Simulation summary

Formula & Case & Functional & Remark & Activation barrier (from the adsorbed state) [eV] & Transition-state energy (relative to the separated reactants) [eV] & Reverse barrier (from the adsorbed products) [eV] \\
\hline
α-cristobalite SiO2(101) with 4.9 single silanols per nm² & reaction O-SiCl3* + H2O → O-SiCl2(OH)* + HCl (co-reactant's ligand exchange; following O-H* + SiCl4 → O-SiCl3* + HCl; the grafted Si is bonded to one O of the surface), 1.63 nm² cell & HSE06-D3(BJ)//r2SCAN+rVV10 & r2SCAN+rVV10 missed its lab check on barriers; a higher saddle may lie on the way & 0.80 & 0.07 & 0.87 \\